Simulation summary

Formula & Symmetry & Theory & Remark & Result \\
\hline
Br3 Cl3 Cs2 Zr1 & P1 & r2SCAN+rVV10 & doubtful & average electron effective mass 2.09 m_e \\
Hg1 Sc2 Se1 Te3 & P1 & r2SCAN meta-GGA & - & lowest zone-centre optic mode frequency (negative when imaginary) 26.18 1/cm \\